Simulation summary

* W(110) on a Ta2C(0001) substrate: r2SCAN+rVV10 separation work 5.92 J m⁻², work of adhesion Wad (at most 2γ_metal) 5.92 J m⁻², contact angle θ 59.1 degrees, vertical distance across the interface 2.41 angstrom
* TiS2 contact to 1L arsenene: r2SCAN+rVV10 unrelaxed work of separation W_sep 0.251 J m⁻², out-of-plane spacing between the 2D layer and the electrode 3.34 angstrom, contact work function 5.99 eV, VL shift on addition of the two-dimensional layer -0.440 eV
* SrZrO3(110) [Pm-3m] with a TiO2(110) [P4_2/mnm] overlayer, coincidence cell 2: r2SCAN+rVV10 with HSE06 band edges Ev(film) - Ev(substrate) 0.123 eV, Ec(film) - Ec(substrate) -1.35 eV
* inverse spinel Mg2SnO4 (space group Imma): DD-r2SCANH with spin-orbit coupling theoretical energy band gap 6.09 eV